Calculated properties

Formula; System; Theory; Remark; Result
H_i near the interface between amorphous SiO2 and β-Ga2O3(-201); 1.5 Å into the amorphous SiO2 from interface 2, bonded to 1 O at charge +1, bonded to 1 Ga at charge -1; HISS; "one site in one model; a metastable level in HSE06; the H stays a proton, with its electrons on the stack's own atoms; the same calculation in HSE06 missed its lab check"; "defect transition energy (+1/0) measured upward from the top of the β-Ga2O3 valence band 5.32 eV; defect transition energy (0/-1) measured upward from the top of the β-Ga2O3 valence band 3.57 eV"
O monovacancy close to the am-Al2O3/beta-Ga2O3(-201) heterointerface; 3.1 Å into the amorphous Al2O3 from interface 1; r2SCAN; "one site in one model; one charge is only metastable; a lower structure may be missing; the same calculation in HSE06 missed its lab check"; "defect transition energy (+2/+1) measured upward from the top of the β-Ga2O3 valence band 4.22 eV; defect transition energy (+2/0) measured upward from the top of the β-Ga2O3 valence band 3.85 eV"